the gas-phase dissociation GaH2I → GaH2 + I / B2GP-PLYP-D3(BJ)//ωB97X-D3(BJ) (remark: not checked against measurements) / bond dissociation energy at 0 K: 3.32 eV
transformation of H₂O₂ plus SiH(GeH₃)₂(SiH₃) into H₂O plus Si(OH)(GeH₃)₂(SiH₃) under aqueous conditions, solutes in molecular (undissociated) form, 1 M in pure water, implicit solvation only / PBE0-D3(BJ)/SMD//B3LYP-D4 (remark: checked against only a few measurements) / Gibbs energy of reaction at 25 °C: -388.6 kJ/mol
one Pd atom on free-standing monolayer 1H-WSe2 with a vacancy of one W and three of its Se neighbours (cut from the upper face), where it lands from below / r2SCAN+rVV10 (remark: this method missed its lab check) / height above the sheet's mid-plane: -1.45 Å
interstitial H near the interface of GeO2 on Ge(001), 1.7 Å into the amorphous GeO2 from interface 1, bonded to 1 O at charge +1, bonded to 1 H at charge -1 / TASK (remark: one site in one model; one charge is only metastable; its rebonding leaves an atom further out short of a bond; the defect moves or rebonds away from this site; the H stays a proton, with its electrons on the stack's own atoms; its depth differs with its charge; the same calculation in HSE06 missed its lab check) / transition level above valence band of Ge (0/-1): -0.74 eV
one Nb atom on a substrate-free 1T-PtS₂ single layer with an isolated S vacancy in the upper atomic plane of S, adatom arriving from the upper side, at its relaxed position / r2SCAN+rVV10 (remark: this method missed its lab check) / height above the sheet's mid-plane: 1.24 Å
amorphous Al₂O₃ with 7.2×10¹⁴ OH/cm², Mo(CO)6 adsorbed on a full inhibitor layer of methanethiol (bound by MeSH + OH* → CH3S* + H2O; 4.5 per nm²), less one molecule per cell,, simulation cell cross-section 1.11 nm² / ωB97M-V//r2SCAN+rVV10 (remark: not checked against measurements; includes a rearrangement of the surface; one patch of a glass that a learned potential made; the slab has a lower form) / molecular adsorption energy (negative if bound): -0.79 eV
parallel-plate capacitor of wurtzite-type AlN(0001) with both Al(111) plates grounded, 8 cation planes thick, fcc Al strained to fit the film, abrupt single-domain model, polarized from bottom to top, with one N moved from the film's outermost layer into the electrode at the top interface, one per 58 Å², neutral cell, planes counted from the interface that the polarization points away from / r2SCAN+rVV10 (remark: not checked against measurements; an electrode reconstructed) / density of states at the Fermi level in cation plane 1: 0.0034 per eV per cation / density of states at the Fermi level in cation plane 2: 0.00033 per eV per cation / density of states at the Fermi level in cation plane 3: 3.5e-05 per eV per cation / density of states at the Fermi level in cation plane 4: 1.6e-05 per eV per cation / density of states at the Fermi level in cation plane 5: 8.4e-05 per eV per cation / density of states at the Fermi level in cation plane 6: 0.00091 per eV per cation
SrTiO₃–SrHfO₃ perovskite superlattice with (111) orientation, repeat unit of 3 + 1 cation layers, cell fully relaxed in P1̄, pseudocubic a, b, c from shortest to longest / DFT (PBEsol) (remark: the same calculation in PBEsol on the r2SCAN+rVV10 structure missed its lab check) / optical permittivity along a: 5.75 / optical permittivity along b: 5.72 / optical permittivity along c: 5.76
SiMe(OMe)3 adsorbed on α-cristobalite SiO2(101) with 4.9 single silanols per nm², adsorbed without dissociation, 0.61/nm² / r2SCAN+rVV10 / net Bader charge on the adsorbate: 0.07 e / vacuum level shift on adsorption: -0.85 eV
monoclinic HfO₂ (P2₁/c, No. 14), Mn-on-Hf substitution, charge -2, spin 5/2, about C1 symmetry, nucleus: O with 2 Hf at 1.96 to 2.05 Å and 1 Mn at 2.09 Å, 2.09 Å from the atom with the most spin / HSE06 hybrid DFT / principal ¹⁷O hyperfine value (smallest in size): -6.66 MHz / principal ¹⁷O hyperfine value (middle in size): -6.78 MHz / principal ¹⁷O hyperfine value (largest in size): -10.5 MHz / core-polarization part of the isotropic ¹⁷O hyperfine coupling: 0.73 MHz
amorphous In-Ga-Zn-O (In:Ga:Zn = 4:2:3), Zn atom (bonded to 4 O at 1.93 to 2.01 Å), defect-free quenched configuration #2 / r2SCAN meta-GGA (remark: such values missed their lab check; a learned potential made the glass) / quadrupole coupling C_Q of ⁶⁷Zn: -18.0 MHz / field-gradient asymmetry η: 0.67
amorphous Ga-Zn oxide (Ga:Zn = 1:2), O atom (of those within 4 Å) whose 1s level changes most at an O vacancy holding one H (charge -1; with two electrons trapped on metals) / HSE06 ΔSCF on r2SCAN geometries (remark: not checked against measurements; a learned potential made the glass; without the cell's charged background, about 0.2 eV higher per unit of positive charge; some sites may ionize in a larger cell; some sites include a lasting rearrangement of the glass; most sites are probably less stable than at charge +1) / core-level O 1s binding-energy shift (relative to its element's mean in the defect-free film, mean over 5 sites): -0.24 eV / core-level O 1s binding-energy shift (relative to its element's mean in the defect-free film, lowest of 5 sites): -0.85 eV / core-level O 1s binding-energy shift (relative to its element's mean in the defect-free film, highest of 5 sites): 0.19 eV